Relaxed structures from a DFT study of interstitial H near the interface of amorphous SiO2 on monolayer MoS2

They can include metastable forms and reference structures, such as a clean host or a free molecule. Learned potentials proposed many of the starting structures, and made any amorphous part.

A periodic cell (H9Mo16O86S32Si41, charge -1), relaxed in r2SCAN+rVV10:
184
Lattice="12.6898 0 0 0 10.9897 0 0 0 22.2049" pbc="T T T"
S 5.64 2.648 1.575
S 8.812 2.641 1.562
S 11.989 2.646 1.556
S 2.47 2.654 1.572
S 0.89 5.403 1.568
S 4.055 5.396 1.583
S 7.218 5.388 1.575
S 10.398 5.397 1.557
S 2.483 8.142 1.61
S 5.639 8.143 1.579
S 8.813 8.148 1.569
S 11.979 8.137 1.577
S 0.885 10.889 1.575
S 4.051 10.89 1.579
S 7.22 10.888 1.572
S 10.399 10.881 1.56
Mo 0.884 1.734 3.124
Mo 4.055 1.735 3.13
Mo 7.229 1.73 3.127
Mo 10.401 1.728 3.116
Mo 2.468 4.481 3.136
Mo 5.639 4.475 3.137
Mo 8.817 4.472 3.117
Mo 11.986 4.484 3.11
Mo 0.878 7.225 3.136
Mo 4.064 7.221 3.146
Mo 7.233 7.225 3.123
Mo 10.394 7.224 3.124
Mo 2.469 9.984 3.144
Mo 5.639 9.977 3.137
Mo 8.81 9.97 3.123
Mo 11.984 9.973 3.126
S 2.466 2.646 4.689
S 5.644 2.643 4.691
S 8.822 2.643 4.68
S 11.986 2.661 4.655
S 0.871 5.391 4.688
S 4.056 5.388 4.699
S 7.237 5.391 4.682
S 10.396 5.388 4.668
S 2.467 8.144 4.698
S 5.657 8.139 4.687
S 8.811 8.139 4.684
S 11.977 8.142 4.688
S 0.873 10.899 4.692
S 4.055 10.904 4.692
S 7.23 10.892 4.688
S 10.39 10.883 4.665
O 11.069 1.354 7.123
H 11.816 6.779 7.281
H 4.732 8.504 7.252
H 10.755 0.541 7.534
O 4.566 9.422 7.483
O 10.921 3.948 7.657
O 10.956 6.643 7.692
H 10.148 8.336 7.699
O 9.622 9.152 7.752
O 0.572 2.726 7.932
O 7.144 9.898 8.042
Si 11.633 2.547 8.064
Si 5.605 10.119 8.518
O 5.158 0.675 8.608
Si 10.787 5.276 8.586
Si 8.361 9.098 8.768
O 3.026 2.205 8.858
O 7.936 7.572 9.113
O 9.293 5.332 9.184
Si 1.478 2.381 9.253
O 6.591 5.382 9.428
Si 4.471 1.828 9.508
O 5.468 3.094 9.452
O 11.324 2.215 9.619
O 11.972 5.217 9.675
Si 7.991 6.109 9.773
O 0.886 0.983 9.864
O 5.556 9.464 9.987
Si 5.497 4.502 10.234
O 4.019 5.133 10.154
O 8.704 9.808 10.17
O 1.66 6.154 10.268
O 1.256 3.566 10.354
O 11.16 10.723 10.4
Si 12.081 1.073 10.535
Si 0.567 5.006 10.632
O 3.804 7.657 10.587
Si 3.136 6.242 10.921
O 9.101 1.232 11.13
O 4.296 1.484 11.069
Si 4.521 8.979 11.119
Si 9.683 10.694 11.074
O 8.075 6.04 11.389
O 3.384 10.089 11.387
O 5.816 4.415 11.824
O 10.526 6.1 11.907
O 12.177 1.569 12.035
Si 3.645 0.496 12.192
O 9.199 3.696 12.173
O 0.187 5.261 12.193
Si 9.172 5.324 12.336
O 7.001 2.22 12.356
Si 8.628 2.182 12.354
O 3.075 6.014 12.527
O 5.423 8.74 12.451
O 12.434 7.891 12.551
O 9.684 10.103 12.59
O 0.673 10.438 12.656
Si 11.865 6.4 12.773
O 2.381 1.168 12.854
Si 6.089 3.374 13.022
Si 0.718 1.277 13.141
O 4.796 0.143 13.297
Si 0.635 9.018 13.348
H 0.879 2.738 13.451
O 2.11 8.273 13.536
Si 5.742 9.862 13.593
O 7.281 10.329 13.616
O 9.031 1.378 13.722
O 4.723 2.868 13.719
Si 8.832 10.747 13.822
O 8.937 5.658 13.891
Si 2.68 6.803 13.891
O 6.95 4.019 14.251
O 11.434 6.282 14.34
O 0.037 0.93 14.62
O 1.558 5.987 14.76
O 4.05 6.892 14.782
O 0.044 9.232 14.878
Si 9.963 6.202 15.011
O 5.401 9.191 15.018
Si 4.177 2.943 15.244
O 9.344 10.185 15.239
O 2.899 3.885 15.296
O 9.275 7.577 15.512
Si 0.305 10.673 15.572
O 3.822 1.481 15.806
Si 4.704 7.958 15.794
Si 6.892 3.787 15.854
Si 1.781 4.859 15.901
O 1.859 10.72 16.054
O 5.326 3.588 16.213
O 7.722 2.443 16.268
O 10.096 5.174 16.256
Si 9.158 8.981 16.295
O 0.527 3.938 16.413
O 7.54 4.998 16.728
O 3.54 8.559 16.746
Si 2.764 0.811 16.819
O 5.849 7.35 16.8
O 12.098 10.898 16.884
O 7.72 9.172 17.062
O 2.341 5.596 17.248
O 9.793 1.161 17.316
Si 9.017 4.975 17.443
O 10.347 8.964 17.37
O 1.886 1.957 17.542
Si 8.554 2.135 17.634
Si 0.675 3.011 17.761
Si 11.253 0.802 17.903
Si 6.572 8.342 17.883
O 3.588 10.987 17.951
Si 3.749 9.388 18.12
O 12.041 2.191 18.206
O 9.153 3.546 18.186
O 9.275 6.143 18.508
O 5.333 9.197 18.539
H 7.026 0.79 18.584
O 7.586 1.543 18.79
Si 2.073 5.335 18.833
Si 10.993 9.166 18.835
O 12.512 8.599 18.854
O 1.107 4.025 18.957
O 2.594 8.868 19.13
H 4.136 4.57 19.183
O 7.344 7.694 19.15
O 11.034 10.771 19.172
O 1.347 6.589 19.527
O 3.486 5.134 19.609
Si 8.821 7.203 19.64
Si 1.191 8.195 19.631
O 9.965 8.351 19.814
O 8.693 6.526 21.102
O 0.931 8.681 21.151
H 7.932 5.97 21.287
H 1.667 8.598 21.768

A periodic cell (H9Mo16O86S32Si41, charge -1), relaxed in r2SCAN+rVV10:
184
Lattice="12.6898 0 0 0 10.9897 0 0 0 22.2049" pbc="T T T"
S 0.892 0.09 1.534
S 4.059 0.092 1.535
S 7.227 0.091 1.527
S 10.408 0.084 1.52
S 2.478 2.845 1.529
S 5.649 2.839 1.531
S 8.823 2.833 1.524
S 11.997 2.839 1.52
S 0.896 5.593 1.529
S 4.063 5.586 1.538
S 7.231 5.577 1.533
S 10.411 5.585 1.524
S 5.647 8.334 1.532
S 8.823 8.338 1.525
S 11.989 8.328 1.535
S 2.488 8.334 1.566
Mo 0.893 1.925 3.083
Mo 4.064 1.926 3.086
Mo 7.238 1.921 3.085
Mo 10.41 1.918 3.078
Mo 2.477 4.672 3.092
Mo 5.648 4.666 3.091
Mo 8.828 4.664 3.08
Mo 11.996 4.675 3.076
Mo 0.886 7.416 3.096
Mo 4.073 7.412 3.099
Mo 7.241 7.417 3.077
Mo 10.403 7.415 3.084
Mo 2.478 10.175 3.102
Mo 5.647 10.168 3.092
Mo 8.816 10.16 3.077
Mo 11.993 10.162 3.085
S 4.065 0.105 4.649
S 7.237 0.091 4.645
S 10.394 0.079 4.62
S 2.476 2.837 4.646
S 5.652 2.834 4.647
S 8.83 2.833 4.641
S 11.996 2.849 4.617
S 0.883 5.583 4.649
S 7.243 5.584 4.639
S 10.406 5.582 4.636
S 5.666 8.33 4.641
S 8.816 8.33 4.638
S 11.985 8.332 4.649
S 0.882 0.099 4.651
S 4.065 5.58 4.654
S 2.478 8.335 4.654
O 11.187 1.429 7.058
H 4.532 8.6 7.163
O 4.487 9.53 7.397
H 10.743 0.673 7.457
O 11.004 4.036 7.628
H 11.927 6.896 7.596
H 10.136 8.315 7.745
O 9.564 9.102 7.743
O 0.646 2.783 7.947
O 11.024 6.706 7.869
Si 11.706 2.627 8.018
O 7.082 9.802 8.01
Si 5.55 10.036 8.521
Si 10.812 5.282 8.658
O 5.201 0.583 8.807
Si 8.298 9.024 8.75
O 3.053 2.071 8.975
O 7.929 7.49 9.114
O 9.296 5.274 9.204
Si 1.504 2.297 9.269
O 5.45 3.032 9.52
O 6.586 5.302 9.492
O 11.289 2.278 9.56
O 0.774 0.889 9.694
Si 4.489 1.735 9.702
O 11.952 5.137 9.787
Si 7.984 6.041 9.799
O 5.481 9.158 9.866
O 4.023 5.096 10.245
O 8.62 9.746 10.16
O 11.065 10.73 10.21
Si 5.488 4.428 10.306
Si 11.997 1.056 10.376
O 1.22 3.429 10.41
O 1.622 6.02 10.438
Si 0.542 4.852 10.732
O 3.637 7.61 10.747
Si 9.641 10.65 10.988
O 9.052 1.178 11.107
Si 3.111 6.146 11.055
Si 4.486 8.916 11.113
O 4.367 1.486 11.262
O 3.463 10.12 11.321
O 8.093 5.985 11.415
O 12.206 1.398 11.94
O 5.81 4.333 11.9
O 10.53 5.979 12.003
O 2.159 1.354 12.219
O 9.189 3.604 12.186
O 0.153 5.005 12.314
Si 3.597 0.416 12.383
O 6.992 2.137 12.429
Si 8.604 2.095 12.369
Si 9.146 5.226 12.371
O 5.441 8.661 12.407
O 0.685 10.096 12.403
O 9.848 10.066 12.492
Si 0.785 0.717 12.728
O 3.093 5.876 12.666
O 12.478 7.643 12.713
Si 11.863 6.166 12.899
Si 6.027 3.254 13.076
O 5.111 0.167 13.163
Si 0.693 8.813 13.37
Si 5.87 9.806 13.491
O 7.459 10.093 13.483
O 2.179 8.182 13.589
H 2.96 10.788 13.631
O 9.079 1.264 13.7
Si 8.951 10.62 13.739
O 4.639 2.776 13.771
O 8.884 5.521 13.931
Si 2.758 6.73 14.001
O 0.492 0.921 14.314
O 6.861 3.897 14.334
O 11.41 6.027 14.454
O 0.104 9.324 14.812
O 1.596 6.025 14.919
O 4.125 6.871 14.88
O 5.552 9.157 14.946
Si 9.91 6.014 15.072
O 9.485 10.044 15.137
Si 4.084 2.874 15.285
O 2.841 3.87 15.31
O 9.291 7.431 15.54
Si 0.311 10.796 15.465
O 3.62 1.43 15.822
Si 4.821 8.009 15.791
Si 6.789 3.686 15.933
Si 1.795 4.855 16.019
Si 9.29 8.885 16.233
O 5.223 3.466 16.291
O 9.97 4.983 16.32
O 11.77 0.272 16.381
O 7.622 2.356 16.386
O 1.615 10.77 16.421
O 0.505 3.959 16.48
O 3.669 8.712 16.697
O 7.414 4.918 16.798
O 5.938 7.422 16.846
Si 2.668 0.855 16.985
O 7.904 9.164 17.062
O 10.582 8.872 17.194
O 2.389 5.501 17.395
Si 8.886 4.889 17.518
O 9.616 1.081 17.553
O 1.891 2.07 17.723
Si 11.187 0.823 17.769
Si 8.381 2.076 17.799
Si 0.601 3.056 17.848
Si 6.698 8.426 17.887
O 3.589 0.066 18.055
Si 3.87 9.461 18.115
O 11.964 2.197 18.163
O 8.979 3.496 18.335
O 9.203 6.111 18.504
O 5.476 9.353 18.489
H 6.778 0.782 18.711
O 0.02 8.467 18.71
Si 11.203 9.068 18.668
O 7.361 1.516 18.924
O 11.327 10.675 18.931
Si 2.078 5.249 18.98
O 0.928 4.086 19.06
O 2.779 8.808 19.118
O 7.434 7.816 19.197
H 3.95 4.108 19.407
Si 8.907 7.247 19.614
Si 1.35 8.185 19.609
O 1.54 6.582 19.692
O 10.133 8.323 19.655
O 3.429 4.828 19.77
O 0.979 8.83 21.044
O 8.84 6.642 21.108
H 8.062 6.142 21.37
H 1.66 8.811 21.727

A periodic cell (H9Mo16O86S32Si41, charge -1), relaxed in r2SCAN+rVV10:
184
Lattice="12.6898 0 0 0 10.9897 0 0 0 22.2049" pbc="T T T"
S 0.902 0.037 1.536
S 4.067 0.037 1.535
S 7.236 0.035 1.528
S 10.417 0.029 1.52
S 2.485 2.793 1.532
S 5.659 2.786 1.531
S 8.832 2.779 1.525
S 12.006 2.786 1.525
S 0.903 5.538 1.536
S 4.071 5.533 1.542
S 7.24 5.524 1.535
S 10.421 5.53 1.53
S 5.655 8.279 1.536
S 8.832 8.281 1.528
S 11.996 8.27 1.54
S 2.497 8.278 1.573
Mo 0.901 1.87 3.086
Mo 4.072 1.873 3.084
Mo 7.246 1.867 3.085
Mo 10.418 1.863 3.079
Mo 2.486 4.618 3.097
Mo 5.657 4.612 3.094
Mo 8.836 4.609 3.084
Mo 12.003 4.619 3.085
Mo 0.894 7.361 3.102
Mo 4.083 7.358 3.106
Mo 7.248 7.363 3.081
Mo 10.411 7.359 3.09
Mo 2.486 10.122 3.104
Mo 5.655 10.113 3.093
Mo 8.825 10.105 3.078
Mo 12.002 10.107 3.084
S 7.246 0.037 4.646
S 10.405 0.023 4.62
S 4.074 0.055 4.646
S 2.486 2.783 4.649
S 5.661 2.78 4.647
S 8.837 2.778 4.643
S 12.003 2.789 4.624
S 7.251 5.53 4.642
S 10.412 5.527 4.643
S 5.674 8.279 4.649
S 8.823 8.276 4.641
S 0.89 0.044 4.653
S 0.893 5.528 4.656
S 4.076 5.525 4.658
S 2.487 8.283 4.659
S 11.993 8.281 4.652
O 10.951 1.445 7.083
H 4.184 8.684 7.361
O 4.437 9.611 7.362
H 10.649 0.615 7.465
O 11.065 4.019 7.639
H 12.231 6.93 7.616
H 10.153 8.308 7.738
O 9.539 9.06 7.744
O 11.311 6.71 7.787
O 0.585 2.589 7.89
Si 11.639 2.561 8.032
O 7.034 9.756 8.032
Si 5.503 10.027 8.52
Si 11.03 5.323 8.617
Si 8.264 8.98 8.745
O 5.296 0.619 8.801
O 3 1.899 8.858
O 7.864 7.456 9.098
Si 1.462 2.164 9.204
O 9.548 5.458 9.189
O 5.219 3.208 9.339
O 6.996 4.965 9.367
Si 4.478 1.806 9.533
O 11.3 2.198 9.594
O 0.776 0.764 9.731
Si 8.143 6.012 9.746
O 12.123 5.093 9.757
O 5.297 9.108 9.821
O 4.621 5.803 10.006
Si 5.619 4.562 10.134
O 8.599 9.726 10.142
O 1.809 5.89 10.311
Si 12.015 0.997 10.432
O 1.227 3.273 10.362
O 11.05 10.689 10.371
Si 0.723 4.786 10.689
O 3.394 7.61 10.998
Si 9.565 10.629 11.032
O 8.995 1.167 11.114
O 4.399 1.564 11.131
Si 3.3 5.903 11.081
Si 4.351 8.839 11.112
H 3.337 4.383 11.244
O 3.414 10.164 11.287
O 8.191 6.033 11.371
O 5.862 4.316 11.74
O 12.325 1.397 11.974
O 10.637 5.882 11.99
Si 3.698 0.512 12.135
O 9.143 3.608 12.164
O 0.294 4.961 12.274
Si 9.197 5.233 12.342
O 6.938 2.119 12.443
Si 8.554 2.11 12.362
O 5.391 8.773 12.384
O 0.707 10.05 12.512
O 9.639 10.035 12.544
O 2.294 1.158 12.619
Si 0.78 0.65 12.848
O 3.194 5.969 12.79
O 12.57 7.571 12.781
Si 11.969 6.071 12.891
Si 5.997 3.322 12.984
O 4.691 0.1 13.359
Si 0.702 8.762 13.489
O 7.238 10.356 13.543
Si 5.712 9.837 13.554
O 9.052 1.311 13.704
O 4.609 2.818 13.673
O 2.222 8.284 13.799
Si 8.799 10.685 13.783
O 8.92 5.561 13.895
Si 2.794 6.779 14.081
O 6.809 3.993 14.241
O 0.407 0.892 14.397
O 11.458 5.935 14.439
O 0.024 9.3 14.89
Si 9.952 6.027 15.042
O 1.579 6.079 14.96
O 4.114 6.857 15.048
O 5.514 9.132 14.993
Si 4.029 2.895 15.186
O 2.765 3.862 15.233
O 9.325 10.086 15.173
O 9.373 7.472 15.498
Si 0.243 10.765 15.555
O 3.55 1.45 15.737
Si 6.737 3.755 15.837
Si 4.796 8.018 15.91
Si 1.78 4.867 16.004
O 5.177 3.482 16.187
O 7.598 2.443 16.302
O 9.931 5.019 16.31
Si 9.264 8.892 16.253
O 1.594 10.77 16.446
O 11.721 0.273 16.467
O 0.467 4.011 16.486
O 7.346 4.997 16.697
O 3.654 8.775 16.779
Si 2.639 0.902 16.952
O 5.9 7.462 16.985
O 7.895 9.124 17.122
O 10.553 8.932 17.215
O 2.445 5.44 17.381
Si 8.796 4.975 17.462
O 9.565 1.196 17.552
O 1.849 2.107 17.684
Si 8.304 2.17 17.747
Si 11.119 0.892 17.82
Si 0.571 3.105 17.848
O 3.599 0.168 18.029
Si 6.673 8.48 17.997
O 11.933 2.25 18.188
Si 3.858 9.565 18.172
O 8.853 3.599 18.313
O 9.077 6.231 18.417
H 6.676 0.855 18.602
O 5.465 9.456 18.553
O 12.685 8.603 18.734
Si 11.152 9.138 18.698
O 7.251 1.591 18.83
Si 2.078 5.284 18.962
O 11.204 10.746 18.99
O 0.923 4.125 19.062
O 2.746 8.959 19.184
O 7.392 7.91 19.335
H 3.902 4.14 19.553
O 1.529 6.663 19.572
Si 8.873 7.282 19.631
Si 1.327 8.264 19.612
O 10.11 8.344 19.674
O 3.393 4.905 19.83
O 8.884 6.568 21.076
O 0.946 8.794 21.089
H 8.11 6.074 21.361
H 1.629 8.737 21.769

A periodic cell (H9Mo16O86S32Si41, charge -1), relaxed in r2SCAN+rVV10:
184
Lattice="12.6898 0 0 0 10.9897 0 0 0 22.2049" pbc="T T T"
S 2.478 2.686 1.581
S 5.65 2.681 1.584
S 8.821 2.674 1.574
S 11.997 2.678 1.569
S 0.897 5.434 1.58
S 4.063 5.427 1.593
S 7.228 5.42 1.588
S 10.409 5.427 1.572
S 2.49 8.173 1.618
S 5.648 8.174 1.591
S 8.822 8.179 1.581
S 11.988 8.169 1.587
S 0.892 10.92 1.582
S 4.06 10.923 1.586
S 7.23 10.92 1.582
S 10.407 10.914 1.573
Mo 0.892 1.765 3.133
Mo 4.063 1.767 3.137
Mo 7.237 1.763 3.138
Mo 10.409 1.76 3.128
Mo 2.476 4.512 3.146
Mo 5.648 4.507 3.147
Mo 8.826 4.504 3.131
Mo 11.995 4.514 3.125
Mo 0.887 7.257 3.147
Mo 7.242 7.257 3.136
Mo 10.403 7.256 3.136
Mo 5.647 10.01 3.146
Mo 8.819 10.002 3.136
Mo 11.993 10.004 3.136
Mo 4.071 7.252 3.156
Mo 2.477 10.015 3.151
S 2.474 2.677 4.698
S 5.651 2.674 4.7
S 8.83 2.674 4.692
S 11.995 2.689 4.668
S 0.88 5.424 4.701
S 4.064 5.419 4.709
S 7.244 5.422 4.694
S 10.405 5.421 4.682
S 2.476 8.177 4.707
S 5.663 8.171 4.697
S 8.82 8.171 4.696
S 11.986 8.174 4.698
S 0.883 10.93 4.701
S 4.062 10.937 4.698
S 7.237 10.924 4.698
S 10.401 10.916 4.678
H 4.815 8.647 7.145
O 11.056 1.392 7.197
H 11.859 6.794 7.233
O 4.625 9.525 7.486
H 10.784 0.556 7.59
O 10.979 3.995 7.66
O 11.03 6.688 7.711
H 10.227 8.391 7.713
O 9.705 9.209 7.784
O 0.61 2.729 7.925
Si 11.668 2.594 8.084
O 7.21 9.925 8.06
Si 5.676 10.158 8.544
Si 10.863 5.32 8.6
O 5.265 0.719 8.702
Si 8.431 9.131 8.782
O 3.084 2.174 8.861
O 8.022 7.604 9.123
Si 1.535 2.379 9.227
O 9.379 5.371 9.215
Si 4.54 1.889 9.538
O 5.505 3.17 9.453
O 6.693 5.407 9.481
O 11.377 2.321 9.673
O 12.047 5.228 9.682
O 0.899 0.987 9.83
Si 8.083 6.151 9.806
O 5.607 9.463 9.995
O 4.117 5.258 10.101
O 8.756 9.845 10.187
O 1.333 3.556 10.333
Si 5.557 4.563 10.264
O 1.702 6.153 10.311
Si 12.121 1.157 10.536
O 11.169 10.837 10.504
Si 0.629 4.987 10.649
O 3.724 7.778 10.554
Si 3.195 6.307 10.908
O 4.359 1.631 11.127
Si 4.511 9.049 11.101
Si 9.667 10.753 11.13
O 9.045 1.269 11.191
O 3.435 10.238 11.317
O 8.177 6.108 11.419
O 5.815 4.434 11.865
O 10.628 5.989 12.01
O 12.413 1.589 12.065
Si 3.698 0.598 12.184
O 9.146 3.693 12.211
O 0.246 5.12 12.216
Si 8.55 2.2 12.43
Si 9.21 5.32 12.383
O 6.927 2.231 12.454
O 3.255 6.051 12.494
O 5.358 8.8 12.462
O 0.732 10.184 12.514
O 9.668 10.142 12.635
O 2.328 1.243 12.738
O 12.556 7.738 12.661
Si 11.971 6.249 12.909
Si 0.796 0.756 12.958
Si 6.015 3.408 13.103
O 4.724 0.181 13.371
Si 0.775 8.838 13.422
O 2.315 8.312 13.515
Si 5.689 9.886 13.632
O 7.228 10.362 13.607
O 8.985 1.384 13.783
O 4.632 2.921 13.794
O 8.917 5.639 13.925
Si 2.779 6.768 13.884
Si 8.778 10.751 13.867
O 6.883 4.025 14.339
O 11.414 6.255 14.438
O 0.35 0.901 14.488
O 1.501 6.088 14.518
H 0.164 4.246 14.633
O 4.13 6.836 14.81
O 0.206 9.289 14.891
O 5.388 9.189 15.046
Si 9.931 6.149 15.07
O 2.801 4.135 15.242
Si 4.001 3.117 15.301
O 9.279 10.144 15.262
Si 1.234 4.654 15.555
O 9.235 7.522 15.564
Si 0.399 10.732 15.624
Si 4.749 7.913 15.823
O 3.589 1.698 15.944
Si 6.783 3.816 15.948
O 5.194 3.728 16.266
O 10.035 5.073 16.276
Si 9.152 8.937 16.331
O 1.849 10.765 16.32
O 7.551 2.436 16.391
O 0.802 3.229 16.5
O 11.973 0.074 16.71
O 7.493 5.001 16.804
O 5.925 7.323 16.795
O 3.584 8.474 16.795
O 1.244 5.657 16.907
Si 2.814 0.839 17.067
O 7.757 9.134 17.155
O 10.409 8.92 17.322
O 9.762 1.227 17.369
Si 8.981 4.926 17.495
Si 8.46 2.105 17.713
H 3.924 4.915 17.703
Si 11.225 0.82 17.93
Si 6.617 8.261 17.945
O 3.895 10.93 17.866
Si 0.807 2.785 18.021
Si 3.832 9.339 18.142
O 2.011 1.681 18.182
O 9.044 3.519 18.278
O 3.445 5.327 18.429
Si 1.815 5.408 18.39
O 12.093 2.067 18.468
O 9.344 6.092 18.529
H 6.733 0.966 18.59
O 5.369 9.047 18.642
O 7.554 1.393 18.848
O 12.559 8.619 18.804
Si 11.023 9.119 18.801
O 1.131 4.044 18.997
O 2.604 8.984 19.133
O 11.016 10.712 19.122
O 7.394 7.587 19.193
O 1.441 6.617 19.397
Si 1.237 8.199 19.576
Si 8.887 7.14 19.666
O 10.018 8.301 19.795
O 8.791 6.477 21.138
O 0.947 8.592 21.122
H 8.038 5.908 21.321
H 1.695 8.536 21.727

A periodic cell (H9Mo16O86S32Si41, charge +1), relaxed in r2SCAN+rVV10:
184
Lattice="12.6898 0 0 0 10.9897 0 0 0 22.2049" pbc="T T T"
S 0.827 0.01 1.51
S 3.997 0.012 1.503
S 7.171 0.01 1.5
S 10.348 0.004 1.5
S 2.415 2.764 1.502
S 5.591 2.758 1.5
S 8.764 2.753 1.499
S 11.936 2.758 1.498
S 0.834 5.512 1.506
S 4.001 5.503 1.507
S 7.176 5.499 1.504
S 10.354 5.504 1.505
S 11.925 8.248 1.517
S 2.424 8.252 1.539
S 5.589 8.252 1.506
S 8.766 8.258 1.505
Mo 0.833 1.843 3.058
Mo 4.004 1.846 3.054
Mo 7.177 1.841 3.057
Mo 10.349 1.838 3.056
Mo 2.418 4.591 3.066
Mo 5.588 4.586 3.06
Mo 8.767 4.582 3.057
Mo 11.936 4.592 3.055
Mo 0.825 7.335 3.073
Mo 4.009 7.328 3.068
Mo 7.184 7.334 3.054
Mo 10.343 7.334 3.065
Mo 2.416 10.095 3.072
Mo 5.586 10.089 3.06
Mo 8.756 10.081 3.057
Mo 11.932 10.082 3.066
S 0.825 0.018 4.626
S 4.003 0.026 4.616
S 7.172 0.013 4.617
S 10.334 0.002 4.603
S 2.419 2.756 4.617
S 5.59 2.756 4.616
S 8.766 2.752 4.617
S 11.937 2.767 4.596
S 0.826 5.502 4.626
S 4.007 5.498 4.624
S 7.181 5.5 4.612
S 10.346 5.498 4.614
S 5.6 8.247 4.604
S 2.419 8.255 4.626
S 8.756 8.25 4.619
S 11.926 8.251 4.629
H 4.891 8.792 6.798
O 11.155 1.358 7.102
H 11.764 6.665 7.143
O 4.625 9.521 7.37
H 10.795 0.542 7.466
O 10.997 3.964 7.655
H 10.275 8.353 7.696
O 9.734 9.16 7.746
O 11.044 6.64 7.784
O 0.652 2.728 7.894
Si 11.71 2.558 8.017
O 7.222 9.844 7.988
Si 5.685 10.085 8.443
Si 10.851 5.255 8.627
O 5.318 0.65 8.687
Si 8.45 9.076 8.721
O 3.126 2.136 8.829
O 8.06 7.554 9.108
Si 1.573 2.327 9.176
O 9.364 5.29 9.255
O 5.53 3.134 9.414
Si 4.586 1.834 9.479
O 6.643 5.418 9.482
O 11.409 2.242 9.602
O 0.948 0.915 9.754
O 12.004 5.125 9.759
Si 8.068 6.11 9.793
O 5.573 9.318 9.866
O 8.752 9.815 10.127
Si 5.555 4.509 10.247
O 4.068 5.13 10.23
O 1.347 3.462 10.338
Si 12.16 1.069 10.43
O 1.658 6.066 10.428
O 11.221 10.742 10.401
Si 0.606 4.86 10.675
O 3.705 7.657 10.652
Si 3.156 6.204 10.998
Si 4.546 8.951 11.032
Si 9.724 10.687 11.033
O 9.138 1.22 11.128
O 4.417 1.561 11.074
O 3.475 10.142 11.273
O 8.143 6.065 11.421
O 5.874 4.356 11.842
O 12.448 1.485 11.978
O 10.588 5.965 12.021
Si 3.763 0.511 12.104
O 9.163 3.643 12.187
O 0.227 4.968 12.277
O 6.991 2.12 12.391
Si 8.617 2.125 12.362
Si 9.168 5.264 12.363
O 5.428 8.729 12.384
O 0.729 10.082 12.495
O 9.771 10.083 12.547
O 3.155 5.995 12.628
O 2.382 1.137 12.662
O 12.55 7.586 12.789
Si 0.848 0.679 12.855
Si 11.929 6.098 12.897
Si 6.071 3.287 13.022
O 4.795 0.102 13.298
Si 0.696 8.788 13.451
Si 5.794 9.828 13.523
O 7.324 10.311 13.481
O 9.07 1.322 13.722
O 4.659 2.796 13.683
O 2.229 8.269 13.685
Si 8.872 10.685 13.765
O 8.919 5.551 13.934
Si 2.826 6.797 13.982
O 6.892 3.897 14.294
O 0.455 0.901 14.406
O 11.483 5.893 14.467
O 1.654 6.038 14.882
O 4.152 6.866 14.918
O 0.064 9.295 14.875
O 5.559 9.137 14.96
Si 9.959 6.011 15.065
Si 4.091 2.839 15.195
O 2.76 3.754 15.231
O 9.362 10.062 15.159
O 9.404 7.445 15.536
Si 0.265 10.759 15.545
O 3.625 1.393 15.74
Si 4.833 8.009 15.846
Si 6.781 3.701 15.894
Si 1.908 4.876 15.945
H 12.242 4.34 16.143
O 5.19 3.503 16.194
O 10.034 4.97 16.324
Si 9.276 8.888 16.256
O 11.738 0.269 16.446
O 7.565 2.366 16.402
O 0.434 4.018 16.433
O 1.611 10.746 16.441
O 7.44 4.944 16.713
O 3.674 8.739 16.715
Si 2.685 0.846 16.93
O 5.919 7.411 16.909
O 7.891 9.104 17.092
O 10.56 8.947 17.219
O 2.442 5.371 17.366
Si 8.881 4.917 17.493
O 9.561 1.108 17.569
O 1.873 2.121 17.575
Si 11.111 0.811 17.819
Si 8.325 2.109 17.823
Si 0.582 3.002 17.914
O 3.6 0.114 18.032
Si 6.686 8.414 17.956
Si 3.869 9.499 18.14
O 11.917 2.214 18.153
O 8.953 3.532 18.317
O 9.178 6.176 18.425
O 5.468 9.374 18.515
O 0.003 8.529 18.695
Si 11.169 9.088 18.709
H 6.806 0.785 18.855
O 7.321 1.588 18.968
O 0.917 4.094 19.025
Si 2.101 5.242 18.976
O 11.269 10.702 18.997
O 2.748 8.882 19.122
O 7.409 7.814 19.269
O 1.54 6.613 19.541
Si 8.892 7.226 19.635
Si 1.33 8.221 19.595
H 3.85 3.995 19.691
O 10.114 8.31 19.67
O 3.403 4.835 19.817
O 8.882 6.516 21.069
O 0.94 8.764 21.05
H 8.082 6.127 21.436
H 1.571 8.677 21.78
